Calculated properties

cubic BAs (F-43m), P on B's site; r2SCAN with HSE06 band edges; zero phonon line (electron capture at charge +2) 0.93 eV
InAl7N8 (Cm), K on Al's site, an ordered alloy, on the 2a site with 4 N neighbours at a mean 1.91 Å; DD-RSH-CAM (remark: a lower state may be missing); zero phonon line (electron capture at charge -1) 2.64 eV; relaxation energy (electron capture at charge -1) 0.86 eV; mean phonon energy (electron capture at charge -1) 68 meV; lower bound on the Huang Rhys factor (electron capture at charge -1) 12.5; classical barrier to nonradiative capture (electron capture at charge -1) 0.93 eV; emission peak if radiative (electron capture at charge -1) 1.79 eV
HfO₂ (Pca2₁, No. 29), cobalt interstitial defect (Coᵢ); HSE (remark: a lower state may be missing; this method missed its lab check on levels); zero phonon line (electron capture at charge +2) 3.28 eV; relaxation energy (electron capture at charge +2) 1.00 eV; mean phonon energy (electron capture at charge +2) 61 meV; lower bound on the Huang Rhys factor (electron capture at charge +2) 16.5; classical barrier to nonradiative capture (electron capture at charge +2) 1.28 eV; emission peak if radiative (electron capture at charge +2) 2.27 eV
3C-SiC (F4̄3m, No. 216), palladium replacing carbon (Pd_{C}); r2SCAN with HSE06 band edges; zero phonon line (hole capture at charge +1) 1.75 eV; relaxation energy (hole capture at charge +1) 0.59 eV; mean phonon energy (hole capture at charge +1) 57 meV; classical barrier to nonradiative capture (hole capture at charge +1) 0.58 eV; emission width at 300 K (hole capture at charge +1) 0.48 eV